DFT results

Compound	Space group	Case	Functional	Result
half-Heusler TiPtGe	-	at p = 10 GPa	SCAN	calculated band gap E_g 1.23 eV
orthorhombic Zr₂Ru₃PtSi₃	Amm2	-	DFT-PBEsol	bulk modulus 222 GPa